| Crystal | Symmetry | Case | Method | Result |
|---|---|---|---|---|
| CaMg₃C₄O₁₂(112̄3) surface | R32 | outermost layer a half layer of O, subsurface a half layer of C, Ca, a half layer of O, O, O, a half layer of Mg, C, 2 O, 2 O (out of 3 O) and Mg, from the bulk band edges | hybrid DFT (HSE06) | electron affinity χ 0.90 eV |
| Y₄Se₂S(101̄1) surface | R3̄m | outermost layer Se, subsurface Y and S and, on the other side, outermost layer Y, subsurface Se and Y | r2SCAN+rVV10 | mean specific surface energy 1.17 J/m²; azimuthally averaged mean surface stress (tensile > 0) 0.8 N/m |